Within PBEsol, Lu$_2$In$_3$Ga$_3$N$_8$ in P3m1 is found to have a mean electron mass of 0.13 m_e.

ZnCdSn$_2$P$_3$As in P1 was studied in r2SCAN, where its mean electron mass equals 0.06 m_e.

Within r2SCAN, HfSn$_2$C$_3$ in P3m1 is found to have a mean electron mass of 0.59 m_e.

Within AM05, BaBS3 in P1 is found to have a mean electron mass of 1.26 m_e.

Within SCAN+rVV10, K$_2$H$_2$Te in C2/c (remark: doubtful) is found to have a mean electron mass of 0.49 m_e.

Within TM, NaRa$_2$O$_6$I in Fm$\bar{3}$m is found to have a mean electron mass of 0.43 m_e.

HgCdZn$_2$Te$_4$ in P$\bar{4}$m2 was studied in mBJ, where its mean electron mass equals 0.13 m_e.

LiCuGa2SeS3 in P1 was studied in HSEsol, where its mean electron mass equals 0.22 m_e.

Within mBEEF, Al2CS in P-4m2 is found to have a mean electron mass of 0.28 m_e.

Sn$_2$HfF$_8$ in C2/m was studied in LDA, where its mean electron mass equals 1.05 m_e.

Within PBEsol, K$_2$HgBr$_3$Cl in Cm is found to have a mean electron mass of 0.35 m_e.

Within HLE16, Sr$_4$N$_2$HI in R$\bar{3}$m is found to have a mean electron mass of 1.12 m_e.

Within r2SCAN, In$_6$GaP$_7$ in R3m is found to have a mean electron mass of 0.10 m_e.

Rb2AuH in R-3m was studied in PBEsol (remark: doubtful), where its mean electron mass equals 0.34 m_e.

Within PBEsol, Na$_2$YBiTe$_4$ in P2/m (remark: doubtful) is found to have a mean electron mass of 0.19 m_e.

Cs$_2$LiIrBr$_6$ in P$\bar{3}$m1 was studied in PBEsol, where its mean electron mass equals 1.08 m_e.

Cs2RbInF6 in R-3 was studied in vdW-DF, where its mean electron mass equals 0.60 m_e.

In2AlGaSb4 in Cm was studied in r2SCAN, where its mean electron mass equals 0.03 m_e.

Within r2SCAN, ZnMoO$_4$ (zinc molybdate) in C2/c is found to have a mean electron mass of 1.79 m_e.

LiMg2GaS4 in I-42m was studied in r²SCAN+D4, where its mean electron mass equals 0.34 m_e.

SrPH in R3m was studied in PBEsol, where its mean electron mass equals 0.37 m_e.

Within vdW-DF-cx, Tl$_2$GeSeTe in P2$_1$/m is found to have a mean electron mass of 0.20 m_e.

Within r²SCAN+D3(BJ), La$_2$YCuO$_6$ in P2/m is found to have a mean electron mass of 2.00 m_e.

MgCa4O5 in I4/m was studied in PBEsol (remark: doubtful), where its mean electron mass equals 0.59 m_e.